When a neutral H interstitial in NbWIrO9 (space group P3) (36-atom cell, from the pure elements) is calculated with DFT-LDA (remark: doubtful: it includes the strain energy of another functional's geometry), the formation energy E_f is -2.04 eV.